Computed values

Mg5ZnN4 [Pmmn] by G0W0@r2SCAN (with r2SCAN's spin-orbit coupling added) → calculated direct QP gap (G₀W₀+SOC) 2.50 eV, calculated Eg,dir − Eg (G0W0+SOC) 0.11 eV
zinc-blende ZnS [F-43m] by G0W0@r2SCAN (with r2SCAN's spin-orbit coupling added) → calculated direct QP gap (G₀W₀+SOC) 3.72 eV, calculated Eg,dir − Eg (G0W0+SOC) 0.00 eV
ZrSi2O6 [C2/c] by G0W0@r2SCAN (with r2SCAN's spin-orbit coupling added) → calculated direct QP gap (G₀W₀+SOC) 8.42 eV, calculated Eg,dir − Eg (G0W0+SOC) 0.14 eV
AgZnInTe3 [C222_1] by G0W0@r2SCAN (with r2SCAN's spin-orbit coupling added) → calculated direct QP gap (G₀W₀+SOC) 1.16 eV, calculated Eg,dir − Eg (G0W0+SOC) 0.00 eV
Ba8Sb4H2O [I4/mmm] by G0W0@r2SCAN (with r2SCAN's spin-orbit coupling added) → calculated direct QP gap (G₀W₀+SOC) 1.31 eV, calculated Eg,dir − Eg (G0W0+SOC) 0.00 eV
lanthanum oxytelluride (La2O2Te) [I4/mmm] by G0W0@r2SCAN (with r2SCAN's spin-orbit coupling added) → calculated direct QP gap (G₀W₀+SOC) 3.66 eV, calculated Eg,dir − Eg (G0W0+SOC) 0.49 eV
CdSnSbP [Cc] by G0W0@r2SCAN (with r2SCAN's spin-orbit coupling added) → calculated direct QP gap (G₀W₀+SOC) 0.43 eV, calculated Eg,dir − Eg (G0W0+SOC) 0.00 eV
Pb3GeO5 [P2_1] by G0W0@r2SCAN (with r2SCAN's spin-orbit coupling added) → calculated direct QP gap (G₀W₀+SOC) 3.79 eV, calculated Eg,dir − Eg (G0W0+SOC) 0.07 eV